DFT results

monoclinic Hg2CdTe3 in #5 (uniaxially strained by -1.5% along [100]) was studied in HSE06@PBE, where its computed smallest direct gap equals 1.432 eV.

Within vdW-DF-cx, tetragonal Na5PH2 in #123 is found to have a computed smallest direct gap of 0.450 eV.

Within LDA, orthorhombic CdSnO2 in #36 is found to have a computed smallest direct gap of 1.246 eV.

Within HSE06, Cu3In2AlO6 in C2/m is found to have a computed smallest direct gap of 2.864 eV.

tetragonal Al2GaNP2 in #119 (at the lattice parameters of InAl2NP2) was studied in HSE06, where its computed smallest direct gap equals 1.050 eV.

Within PBE0, orthorhombic TaCu3Se2S2 in #35 is found to have a computed smallest direct gap of 3.808 eV.

monoclinic Pb3Sn3SeS2Te3 in #8 was studied in HSE06@PBE, where its computed smallest direct gap equals 0.628 eV.

Within MS2, orthorhombic Nb2GaScO8 in #21 is found to have a computed smallest direct gap of 2.293 eV.

rock salt NaF (uniaxially strained by -2% along [110]) was studied in PBE0@PBE, where its computed smallest direct gap equals 9.058 eV. Experiment gives unstrained NaF (Fm-3m) a band gap of 11.5 eV (approximate).

In2YAlN4 in I-42m was studied in HSE06@PBE, where its computed smallest direct gap equals 2.352 eV.

HfSi2N4 in R3m (-3% biaxial strain in the (11-20) plane, other dimensions held) was studied in HSE06@PBE, where its computed smallest direct gap equals 3.611 eV.

trigonal ordered InTe0.5Se0.25S0.25 in #156 (+0.75% biaxial strain parallel to (0001)) was studied in HSE06@PBE, where its computed smallest direct gap equals 0.566 eV.